| Compound | Symmetry | Theory | Volume [Å³ per atom] |
|---|---|---|---|
| Ba2Sc2O5 | Ima2 | PBE0 | 16 |
| tin disulfide | Fdd2 | HSE06+D3 | 29 |
| ZnAlPS | R3m | PBEsol | 20 |
| Tm4Ir7Ge6 | Im-3m | r2SCAN | 17 |